Computed values

Sr2TeF2 (I4/mmm), europium substituting for strontium (Eu_Sr) by r2SCAN with HSE06 band edges -> emission width at 300 K (electron capture at charge +1) 0.33 eV